Computed values

lanthanum arsenate [I41/a] / DFT (r2SCAN) / density-of-states mass of the electrons 1.13 mₑ / electron mass in the lightest direction 1.09 mₑ / electron mass in the heaviest direction 1.25 mₑ / electrons' distance to the next band at their edge 0.67 eV / density-of-states mass of the holes 11.77 mₑ / hole mass in the lightest direction 6.16 mₑ
Li4CuCl5 [C2/c] / r2SCAN+rVV10 / density-of-states mass of the electrons 0.83 mₑ / electron mass in the lightest direction 0.40 mₑ / electron mass in the heaviest direction 6.29 mₑ / electrons' distance to the next band at their edge 1.87 eV / density-of-states mass of the holes 1.94 mₑ / hole mass in the lightest direction 0.70 mₑ